HSE06 hybrid DFT gives Mg₅Y (10-10) (No. 155) (6.4 Å thick) (remark: doubtful: it includes the strain energy of another functional's geometry) a γ_surf of 0.67 J/m^2.

optB86b-vdW predicts that SrZnCl₄ (001) (No. 88) (14.3 Å thick) has a calculated direct band gap of 4.328 eV.

r2SCAN meta-GGA predicts that RbCdInI₆ (No. 149) has a formation energy from the elements of -1.05 eV atom⁻¹.

RS-DDH gives Rb₂Zn₃O₄ (No. 15) a calculated largest energy gap near the Fermi level of 4.084 eV and a calculated gap between the highest occupied and lowest unoccupied levels of 4.084 eV.

r2SCAN meta-GGA predicts that Ni substituting for Ge in β-MoGe2 (I4/mmm) (1 in 18) has a substitution energy E_sub of 1.17 eV.

r2SCAN meta-GGA predicts that a neutral Fe vacancy (site 1 of 3) in Fe6CoGe (P4/mmm) (32-atom cell, from the pure elements) has a defect formation energy of 1.40 eV.

DFT-LDA gives an Ag-on-Sr substitution (Ag_Sr) in Ba₂SrTeO₆ (No. 148) (site fraction 1/4) a net spin magnetisation per cell of 0.998 Bohr magnetons and a largest atomic spin magnetic moment of 0.323 Bohr magnetons.

GGA-PBEsol gives Co₅Ir₇ (No. 65) a ν (Hill average) of 0.249, a speed of sound (longitudinal, polycrystalline) of 5.537 km/s, a shear sound speed (polycrystalline) of 3.201 km/s and a Debye characteristic temperature from elastic data of 455.1 K.